DFT results

| formula | space group | system | functional | remark | mean electron effective mass [electron masses] |
|---|---|---|---|---|---|
| rhombohedral LuCsS2 | R-3m | - | r2SCAN | - | 0.45 |
| rhombohedral AlInS3 | R3c | +1% biaxial strain in the (0001) plane | PBEsol | - | 0.13 |
| laffittite (HgAgAsS3) | - | +0.5% biaxial strain in the (001) plane | PBE | - | 0.52 |
| orthorhombic BN | Fmm2 | +1.2% uniaxial strain along [100] | GFN1-xTB (tight binding) | - | 0.96 |
| monoclinic Te2SiO6 | P21/c | - | r2SCAN | - | 0.91 |
| orthorhombic TiSnSi2O8 | Cmmm | - | r2SCAN | doubtful | 1.98 |
| orthorhombic Sc2LaF9 | Cmmm | - | PBE | doubtful | 2.95 |
| monoclinic ordered In0.5Ga1.5O3 | Cm | +3.6% biaxial strain in the (100) plane, other dimensions held | vdW-DF-C09 | - | 0.14 |
| tetragonal ordered Hf0.75Zr0.25O2 | I-42m | - | LDA | - | 0.78 |
| Cu2PbO2 | C2/c | -1.5% biaxial strain in the (010) plane | r2SCAN | - | 0.41 |
| monoclinic Al3Ga3InSb7 | Cm | - | PBEsol | - | 0.03 |
| AlGaP2 | P3m1 | -1% biaxial strain in the (0001) plane | PBE | - | 0.29 |